Calculated properties

crystal; case; functional; remark; maximum cross-section σ_max of the 1st of 2 O K-edge absorption peaks [Mb]; O K-edge absorption cross section at the 2nd of 2 peaks [Mb]
amorphous indium-zinc oxide (5:1 In:Zn); "O atom (of a hydroxyl; neighbours In at 2.14 Å (which has 5 O), In at 2.22 Å (6 O), In at 2.33 Å (5 O); H at 1.001 Å; 1.0 Å from the defect) at interstitial H (charge +1; as a hydroxyl; nearest metals In at 2.5 Å, In at 2.6 Å, In at 2.7 Å, In at 2.9 Å and In at 3.0 Å), broadening = 1 eV, energy calibrated to expt. ZnO peak"; r2SCAN with a full core hole; "not checked against measurements; a learned potential made the glass"; 0.91; 1.46
amorphous InGaZnO4 of low density (4.75 g/cm³); O atom (neighbours Ga at 1.85 Å (which has 4 O), In at 2.11 Å (5 O), In at 2.12 Å (6 O)), defect-free, quenched sample 8, 1 eV broadening, energy scale calibrated to ZnO's measured peak; r2SCAN with half a core hole; "not checked against measurements; a learned potential made the glass"; 0.83; 1.01